At the r2SCAN on HSE06 geometries level, an Au interstitial in quartz (silica) in P3₂21 (charge 0, spin 1/2, about C1 symmetry, nucleus: O with 2 Si at 1.62 to 1.70 Å, 2.58 Å from the atom with the most spin) (remark: this charge is never the stable one) shows a quadrupole coupling eQVzz/h of ¹⁷O of -4.55 MHz and a net spin on the atom (in its Voronoi cell) of 0.153 electrons.
According to r2SCAN on HSE06 geometries, the complex formed by a H interstitial and a H interstitial in rutile titanium dioxide in P4₂/mnm (charge 0, spin 1, about C1 symmetry, nucleus: O with 3 Ti at 1.87 to 2.03 Å, 5.85 Å from the atom with the most spin) (remark: the sign means little, as η is near 1) has a quadrupole coupling eQVzz/h of ¹⁷O of 1.27 MHz.
At the r2SCAN on HSE06 geometries level, the complex formed by antisite Zn on the Ga sublattice and Zn-site Mg in IGZO in P2/m (Ga and Zn ordered in rows, charge 0, spin 1/2, about C1 symmetry, nucleus: O with 1 Ga at 1.94 Å, 1 Mg at 2.04 Å and 1 Zn at 2.08 Å, with the most spin) shows a quadrupole coupling eQVzz/h of ¹⁷O of -8.19 MHz and a net spin on the atom (in its Voronoi cell) of 0.567 electrons.
According to r2SCAN on HSE06 geometries, N on O's site next to interstitial H in monoclinic ZrO2 in P21/c (charge +1, spin 1/2, on the O site with 3 Zr at a mean 2.09 Å, about C1 symmetry, nucleus: O with 3 Zr at 2.06 to 2.16 Å, 2.64 Å from the atom with the most spin) (remark: this charge is never the stable one) has a quadrupole coupling eQVzz/h of ¹⁷O of -1.29 MHz and a net spin on the atom (in its Voronoi cell) of 0.091 electrons.
At the r2SCAN on HSE06 geometries level, Hf-site Si in m-hafnium oxide (charge -1, spin 1/2, about C1 symmetry, nucleus: O with 1 Si at 1.67 Å and 2 Hf at 2.11 to 2.19 Å, 1.67 Å from the atom with the most spin) shows a quadrupole coupling eQVzz/h of ¹⁷O of -3.19 MHz and a net spin on the atom (in its Voronoi cell) of 0.051 electrons.
At the r2SCAN on HSE06 geometries level, the complex formed by a H interstitial and Si-site B in disilicon dinitride oxide in Cmc2₁ (charge +1, spin 1/2, about C1 symmetry, nucleus: O with 2 Si at 1.61 to 1.64 Å, 2.77 Å from the atom with the most spin) shows a quadrupole coupling eQVzz/h of ¹⁷O of -5.23 MHz and a net spin on the atom (in its Voronoi cell) of 0.025 electrons.
According to r2SCAN on HSE06 geometries, Al-site Zn in alpha-alumina (charge 0, spin 1/2, about C1 symmetry, nucleus: O with 3 Al at 1.83 to 1.92 Å and 1 Zn at 1.94 Å, 2.71 Å from the atom with the most spin) has a quadrupole coupling eQVzz/h of ¹⁷O of 2.49 MHz and a net spin on the atom (in its Voronoi cell) of 0.061 electrons.
At the r2SCAN on HSE06 geometries level, the complex formed by a native O interstitial and a native O interstitial in monoclinic gallium oxide (charge +1, spin 1/2, about C1 symmetry, nucleus: O with 1 O at 1.43 Å and 1 Ga at 1.86 Å, part of the defect, 2.53 Å from the atom with the most spin) (remark: this charge is never the stable one) shows a quadrupole coupling eQVzz/h of ¹⁷O of -19.3 MHz and a net spin on the atom (in its Voronoi cell) of 0.025 electrons.
According to r2SCAN on HSE06 geometries, O-site N in rutile tin dioxide (charge 0, spin 1/2, about C2v symmetry, nucleus: O with 3 Sn at 2.06 to 2.07 Å, 2.93 Å from the atom with the most spin, mean of 4 alike, the lower in isotropic coupling's size of 2 such) has a quadrupole coupling eQVzz/h of ¹⁷O of 6.22 MHz and a net spin on the atom (in its Voronoi cell) of 0.007 electrons.
At the r2SCAN on HSE06 geometries level, a vacancy of Zn next to interstitial H in wurtzite ZnO in P63mc (charge +1, spin 1, about Cs symmetry, nucleus: O with 4 Zn at 1.95 to 1.99 Å, 3.04 Å from the atom with the most spin, mean of 2 alike) shows a quadrupole coupling eQVzz/h of ¹⁷O of -0.68 MHz and a net spin on the atom (in its Voronoi cell) of 0.046 electrons.
According to r2SCAN on HSE06 geometries, O-site N in hafnon (hafnium silicate) (charge +3, spin 1, about C1 symmetry, nucleus: O with 1 Si at 1.63 Å and 2 Hf at 2.10 to 2.34 Å, 2.69 Å from the atom with the most spin) (remark: this charge is never the stable one; a lower, rearranged state exists) has a quadrupole coupling eQVzz/h of ¹⁷O of -2.81 MHz and a net spin on the atom (in its Voronoi cell) of 0.028 electrons.
According to r2SCAN on HSE06 geometries, In-site Cu in bixbyite indium oxide in Ia-3 (charge +1, spin 3/2, on the In site with 6 O at a mean 2.18 Å, about C1 symmetry, nucleus: O with 1 Cu at 2.01 Å and 3 In at 2.17 to 2.23 Å, 2.01 Å from the atom with the most spin, mean of 2 alike) (remark: the ground state is unsure) has a quadrupole coupling eQVzz/h of ¹⁷O of -3.46 MHz and a net spin on the atom (in its Voronoi cell) of 0.181 electrons.
At the HSE06 level, C on O's site in MgO in Fm-3m (charge +2, spin 1, about C2v symmetry, nucleus: O with 6 Mg at 2.09 to 2.16 Å, 2.78 Å from the atom with the most spin, mean of 4 alike) (remark: this charge is never the stable one; the sign means little, as η is near 1) shows a quadrupole coupling eQVzz/h of ¹⁷O of 0.96 MHz and a field-gradient asymmetry η of 0.92.
At the r2SCAN on HSE06 geometries level, N-site O in wurtzite aluminum nitride (charge 0, spin 1/2, about Cs symmetry, nucleus: O with 4 Al at 1.85 to 2.03 Å, part of the defect, 2.03 Å from the atom with the most spin) (remark: this charge is never the stable one) shows a quadrupole coupling eQVzz/h of ¹⁷O of -0.79 MHz and a net spin on the atom (in its Voronoi cell) of 0.105 electrons.
According to HSE06, interstitial O in cubic Y2O3 in Ia-3 (charge +1, spin 1/2, about C1 symmetry, nucleus: O with 1 O at 1.32 Å and 3 Y at 2.31 to 2.60 Å, 1.32 Å from the atom with the most spin) (remark: the sign means little, as η is near 1) has a quadrupole coupling eQVzz/h of ¹⁷O of -14.8 MHz and a field-gradient asymmetry η of 0.91.